Simulation summary

trigonal Al3GaN2P2 (No. 156)
functional: DFT-PBEsol
E_form: -0.54 eV atom⁻¹

phi-AgIn2 (No. 140)
functional: DFT-PBEsol
E_form: -0.06 eV atom⁻¹

cubic Ag2O (Pn-3m)
functional: PBE+D3(BJ)
remark: doubtful: it includes the strain energy of another functional's geometry
E_form: 0.01 eV atom⁻¹
observed: formation enthalpy -31.1 kJ/mol, or -0.107 eV/atom (298.15 K)

orthorhombic Mn3Co3Sn2 (No. 38)
functional: DFT (r2SCAN)
remark: doubtful: it includes the strain energy of another functional's geometry
E_form: 0.03 eV atom⁻¹

tetragonal HfTiN2 (No. 123)
functional: DFT-PBE
remark: doubtful: it includes the strain energy of another functional's geometry
E_form: -1.77 eV atom⁻¹

monoclinic HfSnO4 (No. 11)
functional: DFT-PBEsol
remark: doubtful: it relaxed to a cell whose proportions differ from the given one's by over 8%
E_form: -2.57 eV atom⁻¹

rhombohedral Sc2AlGaO6 (No. 146)
functional: DFT-PBE
E_form: -2.93 eV atom⁻¹

zinc-blende ZnTe
functional: PBE+D3(BJ)
remark: doubtful: it includes the strain energy of another functional's geometry
E_form: -0.37 eV atom⁻¹
observed: formation enthalpy -117.6 kJ/mol, or -0.6094 eV/atom

monoclinic MgSnO3 (magnesium metastannate) (No. 8)
functional: DFT-PBEsol
E_form: -2.06 eV atom⁻¹

Hg4Zn6Te5SSe4 (Pm)
functional: PET-OMat-S (machine-learned potential)
E_form: -0.38 eV atom⁻¹

orthorhombic Li3NbTe2S2 (No. 35)
functional: DFT-PBEsol
E_form: -0.87 eV atom⁻¹

rhombohedral PtPd2Bi3 (No. 167)
functional: DFT-PBEsol
E_form: -0.30 eV atom⁻¹